First-principles data

1. orthorhombic intermetallic YbAu3 (100) surface (Pmmn), d_slab = 9.9 Å: GGA-PBEsol workfunction 4.03 eV
2. Ti2FeIr (Fm-3m): GGA-PBEsol electronic density of states near the Fermi level (within about 0.4 eV) 0.697 states/eV per atom, spin polarization near E_F 43.35 %, maximum local spin moment 1.151 μB